Simulation summary

When phosphorus at the Σ7 (321)[-111] symmetric tilt grain boundary in fcc rhodium (solute at the Rh site with the most free volume, 1 atom per 0.81 nm²) is calculated with DFT-r2SCAN (remark: this method missed its lab check), the segregation energy from substitutional solution in bulk rhodium (negative when the solute is bound) is -1.17 eV.